[GGA-PBEsol] MnIrCoAl (P4/nmm) (remark: without LO-TO splitting): maximum zone-center phonon frequency (no LO-TO splitting) = 364 cm⁻¹